Computed values

Within PBEsol on HSE06 geometries, B on Al's site next to interstitial N in wurtzite AlN (space group P63mc) (charge 0, spin 1/2, about Cs symmetry, nucleus: N with 1 N at 1.36 Å, 1 B at 1.51 Å and 3 Al at 2.07 to 2.29 Å, part of the defect and with the most spin) is found to have an isotropic part of the nitrogen-14 hyperfine tensor of 14.2 MHz, a ¹⁴N anisotropic hyperfine constant b (A∥ = a + 2b) of 27.6 MHz, a ¹⁴N nuclear quadrupole coupling constant of -4.42 MHz and a ∫(ρ↑ − ρ↓) dV over the atom's Voronoi cell of 0.517 electrons.